First-principles data

| Formula | Symmetry | Theory | Formation energy [eV/atom] |
|---|---|---|---|
| Rb2H2S | C2/c | DFT-LDA | -0.76 |